Computed values

| Crystal | Space group | System | Method | Remark | Result | experiment |
|---|---|---|---|---|---|---|
| CeRu₂Si₂ | I4/mmm | -1% equibiaxial strain in (001) | DFT (PBEsol) | - | calculated band gap E_g 0.0 eV | unstrained CeRu2Si2 (tetragonal, I4/mmm): band gap = 0 eV (a metal, no gap) |
| Sr₃Si₂As₄ | C2/c | - | DFT (PBEsol) | - | reciprocal of the direction-averaged inverse hole effective mass 0.344 m_0 | - |
| Gd4CoGa12 | Im-3m | - | PBE+U | - | heat of formation -0.5 eV/atom | - |
| FeOCl (iron(III) oxychloride) | - | 2D sheet | DFT (PBEsol) | doubtful: the cells may be in different spin or electronic states, so their differences needn't come from the stated change | mean nearest-neighbour (NN) spacing 2.053 Å; vertical distance between the top and bottom atoms 5.139 Å; a-axis length 3.227 Å; lattice parameter b 3.753 Å; mean Fe-site bond distance (CN = 4) 2.023 Å | - |
| Mn2NiTeO6 | P21/c | - | PBE+U | - | heat of formation -1.7 eV/atom | - |
| LaYAl2O6 | R32 | - | LAK | doubtful | reciprocal of the direction-averaged inverse hole effective mass 1.066 m_0 | - |
| ordered GaSe₀.₅S₀.₅ | - | 2D sheet | PBE+D4 | doubtful | ionisation energy 6.1 eV | - |
| NaCl-type cadmium(II) telluride | - | - | PET-OMAD-S (machine-learned potential) | - | Hill-averaged shear modulus G_H 20.64 GPa; isotropic Young's modulus in the Voigt–Reuss–Hill (VRH) scheme 54.34 GPa; single-crystal elastic constant C11 103.6 GPa; single-crystal elastic constant C12 22.08 GPa; single-crystal elastic constant C44 12.61 GPa; ν_H 0.316 | CdTe (F-43m): shear modulus = 14 GPa (polycrystal, 298 K), Young's modulus = 36.5 GPa (polycrystal, 298 K, hot-pressed Irtran); CdTe (zincblende, F-43m): Poisson's ratio = 0.41 |